r²SCAN+D3(BJ)-ATM run on GaAl4P2As3 (Cm), indium incorporated on the aluminum sublattice (site 3 of 4), 1 of 12 replaced finished: substitution energy = 0.64 eV
rev-vdW-DF2 run on PdNb2TeSe5 (Cm) (remark: doubtful: it includes the strain energy of another functional's geometry) finished: energy of mixing from PdNb2Se6 and PdNb2Te6 in the C2/m structure = -1.416 meV/atom
AM05 run on Sr4PbS5 (I4/mmm), antimony incorporated on the sulfur sublattice (next to 6 Sr), 1 of 25 replaced finished: net spin moment of the cell = 1 μB, largest spin moment on one atom = 0.270 μB
HLE16 run on SrPb2F6 (Immm), (001) surface, 6.2 Å film finished: ionization energy = 7.76 eV
DFT (PBEsol) run on Rb3OI (P63/mmc), (11-20)-oriented surface, 15.4-Å-thick slab finished: ionization energy = 1.91 eV
DFT (PBEsol) run on Cd6SSe2Te3 (Pmm2), neutral tellurium-on-selenium antisite defect, 24-atom host supercell, chemical potentials taken from the elemental phases finished: defect formation energy = 0.37 eV
optB86b-vdW run on Zr4AsSe3S2 (C2/m) (remark: doubtful: it includes the strain energy of another functional's geometry) finished: energy of mixing from Zr4AsSe5 and Zr4AsS5 in the C2/m structure = -3.520 meV/atom
r²SCAN+rVV10 run on InAuNiSn (C2/m), (010)-oriented surface, 10.3-Å-thick slab finished: surface energy = 1.25 J/m2
DFT (PBEsol) run on MnSnIn4S8 (R3m), neutral vacancy on the sulfur sublattice (next to 3 In and 1 Sn), periodic cell with 28 atoms (remark: not the ground state) finished: density of states within about 0.4 eV of the Fermi level = 0.276 states/eV per atom, spin polarisation near the Fermi level = -26.48 %, net spin moment of the cell = 4.742 μB, largest spin moment on one atom = 3.577 μB
r²SCAN+D3(BJ) run on NaH3O2 (Pbca), sheet, 1 layer finished: electron affinity = 0.93 eV
r2SCAN meta-GGA run on Zr2PdZn2 (P4/mbm), neutral hydrogen interstitial, 30-atom host supercell, chemical potentials taken from the elemental phases finished: defect formation energy = -0.58 eV
OFR2 run on Hf6PdAs2 (P31m), neutral As vacancy, 27-atom cell, from the pure elements (remark: doubtful: it includes the strain energy of another functional's geometry) finished: defect formation energy = 4.75 eV
HSE06 hybrid DFT run on NiPt3Ag5 (Imm2) (remark: doubtful: it includes the strain energy of another functional's geometry) finished: energy of mixing from Ni4Ag5 and Pt4Ag5 in the I4/mmm structure = 11.24 meV/atom
HSE06 hybrid DFT run on silicon monosulfide (SiS), ultrathin sheet finished: electron affinity = 4.52 eV
vdW-DF run on Fe2MnSnN (P4/mmm), Ga substituting for Sn, 12.5% Ga (remark: doubtful) finished: density of states within about 0.4 eV of the Fermi level = 0.982 states/eV per atom, spin polarisation near the Fermi level = -18.83 %
r2SCAN meta-GGA run on Rb2ScAgF6 (R-3), manganese incorporated on the scandium sublattice, 1 of 4 replaced finished: net spin moment of the cell = 4 μB, largest spin moment on one atom = 3.474 μB
DFT-LDA run on Hf2ZrNi (P4/mmm), (110) surface, 8.9 Å film finished: work function = 4.00 eV
DSH run on Ga4Al2N5P (R3), neutral vacancy on the nitrogen sublattice (site 1 of 3), periodic cell with 24 atoms finished: computed gap between filled and empty levels = 1.457 eV, net spin moment of the cell = 1 μB, largest spin moment on one atom = 0.085 μB
PBEsol+DMFT run on VAu8 (I4/mmm), (110)-oriented surface, 12.3-Å-thick slab (remark: not the ground state) finished: largest lasting moment of a d shell in the paramagnet = 3.139 μB, largest instantaneous moment of a d shell = 3.337 μB
r²SCAN+rVV10 run on YScCu2O4 (P-3m1), (11-20)-oriented surface, 6.7-Å-thick slab finished: electron affinity = 1.75 eV
optPBE-vdW run on MgAg3In3 (R-3), (10-11)-oriented surface, 12.7-Å-thick slab (remark: doubtful: it includes the strain energy of another functional's geometry) finished: surface energy = 0.70 J/m2
HSE06 hybrid DFT run on SrCaTi2O6 (I-42m), (100)-oriented surface, 10.8-Å-thick slab finished: ionization energy = 7.23 eV
HSE06 hybrid DFT run on ZnSb2 (P21/c), (001)-oriented surface, 8.6-Å-thick slab finished: surface energy = 0.43 J/m2
DFT-LDA run on W2Mo (I4/mmm), (100)-oriented surface, 11.0-Å-thick slab (remark: doubtful: it includes the strain energy of another functional's geometry) finished: surface energy = 4.17 J/m2